elementary step AlCl3* → AlCl2* + Cl* on RuAl(100) (Al termination) with CO pre-adsorbed at 11.2 per nm², lateral cell area: 1.07 nm² by rev-vdW-DF2 (remark: this method missed its lab check on clean surfaces' barriers; the saddle has no imaginary mode on a rigid slab; the layer rearranges into a higher form than its reference, and a lower one may exist; it binds differently on the clean surface; the clean surface's value is doubtful) => energy of the transition state less that on the clean surface, both relative to the gas 3.22 eV